Crystal & Symmetry & Case & Method & Result \\
\hline
Ta2Ge & #140 & - & r2SCAN & magnetization M 0.00 Bohr magnetons per atom \\
BiScIrO6 & #146 & - & HSE06 & volume 13.6 A^3/atom \\
CoPd5CuGaS2 & I-4m2 & - & r2SCAN & modulus of rigidity 39 GPa; Young's modulus (Y) 106 GPa \\
Mg6CoFe16CrO31N & #1 & - & r2SCAN & modulus of rigidity 73 GPa; Young's modulus (Y) 192 GPa \\
YMnB & #63 & - & r2SCAN+rVV10 & ΔEf -0.26 eV atom⁻¹ \\
CrRhGe & #189 & - & r2SCAN & ΔEf -0.38 eV atom⁻¹ \\
NaMn(SO4)2 & C2/m & - & r2SCAN+U & ρ 3.07 g cm⁻³; E_hull (compound itself excluded from the hull) -16 meV per atom \\
MgWAg2 & #51 & no spin & r2SCAN & volume 17.1 A^3/atom \\
NiIr2O6 & #150 & - & r2SCAN & volume 9.9 A^3/atom \\
YNi2F7 & #4 & - & r2SCAN+U & magnetization M 0.00 Bohr magnetons per atom \\
CaAlGe3 & #164 & - & r2SCAN & ρ 4.17 g cm⁻³; E_hull (compound itself excluded from the hull) 40 meV per atom; E_coh 3.83 eV atom⁻¹; density of states at the Fermi level 0.05 per eV per atom \\
NiCuAuSe & #11 & - & r2SCAN+rVV10 & magnetization M 0.00 Bohr magnetons per atom \\